Computed values

V5IrGa2 (space group No. 139) by GGA-PBEsol => E_f -0.2 eV per atom
Cr2WPt (space group No. 40) by optB86b-vdW (remark: doubtful: it includes the strain energy of another functional's geometry) => E_f 0.0 eV per atom
Hf2FeCu (space group Fm-3m) by PET-OMat-S (machine-learned potential) => E_f -0.2 eV per atom
In3GaAl4As8 (space group No. 6) by r²SCAN => E_f -0.5 eV per atom
Ca2Au3Ag (space group No. 69) by vdW-DF (remark: doubtful: it includes the strain energy of another functional's geometry) => E_f -0.7 eV per atom
CaHgI2 (space group R-3m) by r2SCAN+SOC (remark: doubtful: it includes the strain energy of another functional's geometry) => E_f -1.4 eV per atom
HfZr5Ga2O2 (space group No. 38) by SOGGA => E_f -1.5 eV per atom
ZrTiCuAu3 (space group No. 44) by GGA-PBEsol => E_f -0.4 eV per atom
Ca2Mg2Cu (space group No. 166) by HSE (remark: doubtful: it includes the strain energy of another functional's geometry) => E_f 0.0 eV per atom
K2Hg2AsSb (space group P3m1) by r²SCAN => E_f -0.4 eV per atom
Al3GaSe2S2Te2 (space group No. 1) by HSE => E_f -0.9 eV per atom
CaAlSi (space group No. 109) by HSE (remark: doubtful: it includes the strain energy of another functional's geometry) => E_f -0.4 eV per atom
Sc3InCr2O12 (space group No. 38) by GGA-PBEsol => E_f -2.5 eV per atom
Mo5WIr4Ni2 (space group No. 8) by MACE-MPA-0 (machine-learned potential) => E_f -0.1 eV per atom
Zr4TiN5 (space group R-3m) by revTPSS (remark: doubtful: it includes the strain energy of another functional's geometry) => E_f -1.8 eV per atom
TiWO5 (space group No. 8) by MS0 (remark: doubtful: it includes the strain energy of another functional's geometry) => E_f -2.5 eV per atom
Co2Cu2In2BiSb (space group No. 6) by r2SCAN+rVV10 => E_f 0.2 eV per atom
Hf7TiCo4Au4 (space group No. 8) by GGA-PBEsol => E_f -0.5 eV per atom
Sc2CoSi2 (space group No. 127) by MACE-MPA-0 (machine-learned potential) => E_f -0.8 eV per atom
Ru2Co5Cu5 (space group No. 156) by OFR2 (remark: doubtful: it includes the strain energy of another functional's geometry) => E_f 0.1 eV per atom
W2Co2Cu3Ni (space group Fmmm) by GGA-PBEsol => E_f 0.3 eV per atom
CoPdGe2Si2 (space group No. 160) by r2SCAN+rVV10 => E_f -0.2 eV per atom
Li2Mg3CdSc2Te8 (space group No. 5) by r²SCAN (remark: doubtful: it includes the strain energy of another functional's geometry) => E_f -1.1 eV per atom
Ir3RhCo4 (space group R3m) by PET-OMat-S (machine-learned potential) => E_f 0.1 eV per atom